Computed values

Within r2SCAN + transition-state theory with r2SCAN vibrations, a single Mo vacancy on MoSi2(103) (C11b structure, Mo/Si termination) (ideal cut) (remark: this method missed its lab check on pure metals' adatoms; may include the magnetism of the slab's underside; uses lower magnetic states in which it wasn't relaxed; this ideal face wouldn't be stable in equilibrium) is found to have a log10 of the defect's own diffusion coefficient in cm²/s at 300 °C (along [010]) of -22.8.